Calculated properties

* Sr6Mg2N (Fm-3m), neutral Sr interstitial, 36-atom cell, from the pure elements: r2SCAN+SOC energy of formation 2.25 eV
* Co3Cu3S8 (R-3m), neutral Cu-on-Co antisite, 28-atom cell: SOGGA N(E) within ~0.4 eV of E_F 0.660 states/eV per atom